First-principles data

[RPBE] I2 stacking fault on (0 0 0 1) with displacement vector 1/3[1 0 -1 0] in hcp Ru (remark: not checked against measurements): stacking fault energy = 0.593 J/m²
[DFT-PBEsol] extrinsic stacking fault on (1 1 1) with displacement vector 1/6[1 1 -2] on each of two planes in fcc Ir (remark: not checked against measurements): stacking fault energy = 0.366 J/m²
[DFT-PBEsol] the intrinsic stacking fault on (1 1 1) with displacement vector 1/6[1 1 -2] in fcc Rh (remark: not checked against measurements): stacking fault energy = 0.228 J/m²
[DFT-r2SCAN] extrinsic stacking fault on (1 1 1) with displacement vector 1/6[1 1 -2] on each of two planes in fcc Al (remark: not checked against measurements): stacking fault energy = 0.138 J/m²
[DFT-PBEsol] superlattice intrinsic stacking fault on (1 1 1) with displacement vector 1/3[-1 -1 2] in L12 Al3Li (remark: not checked against measurements): stacking fault energy = 0.109 J/m²